Simulation summary

Q: What does r2SCAN give for tetragonal HfAg$_{2}$ [P4/nmm, #129] (at 2.5 GPa) (remark: doubtful)?
A: The electronic DOS in a window of about ±0.2 eV centered on the Fermi energy is 0.336 states/eV per atom.